Within hybrid DFT (HSE06), rhombohedral La2SbSe (R-3m) is found to have a mean density of states in a window of roughly ±0.2 eV centred on EF of 0.350 states/eV per atom and an average electron speed at the Fermi level of 7.132 10⁵ m/s.

Within hybrid DFT (HSE06), the orthorhombic Ti5Sb (010) surface (Cmmm) (13.0 Å thick layer) is found to have a mean density of states in a window of roughly ±0.2 eV centred on EF of 0.941 states/eV per atom.